First-principles data

Within r2SCAN, H on F's site in CaF2 in Fm-3m is found to have a r_min(H–F), charge state q = +2 of 1.13 Å, a Δr(H) from the lattice site, q = +2 of 1.46 Å, a r_min(H–Ca), charge state q = -2 of 2.40 Å and a Δr(H) from the lattice site, q = -2 of 2.14 Å.
Within HSE06, H_F in tetragonal MgF₂ is found to have a r_min(H–F), charge state q = +2 of 1.11 Å and a Δr(H) from the lattice site, q = +2 of 2.12 Å.